Computed values

| Formula | Case | Functional | Result |
|---|---|---|---|
| clean Ge(001)-2x1 | reaction PH3(g) → PH2* + H* (dissociative adsorption; PH2 goes to the Si atom and H to the Ge atom) at the two atoms of one dimer (bare Ge and bare Si), A = 2.56 nm² per surface cell | r2SCAN+rVV10 | P–Si distance for the bond formed in the reaction, in the product 2.27 Å; H–Ge distance for the bond formed in the reaction, in the product 1.54 Å |
| otherwise Cl-passivated Si(001)-2×1 surface | reaction PH3(g) → PH2* + H* (dissociative adsorption) at the two atoms of one dimer (bare Si and bare Si), A = 2.36 nm² per surface cell | r2SCAN+rVV10 | P–Si distance for the bond formed in the reaction, in the product 2.27 Å; H–Si distance for the bond formed in the reaction, in the product 1.49 Å |